Computed values

Calculations on tetragonal zirconium oxide (pressurized to 8 GPa) with PBEsol yield a density ρ of 6.437 g/cc. In experiments on ZrO2 (tetragonal, P42/nmc) at ambient pressure, the density is 6.1 g/cm³ (high-temperature form).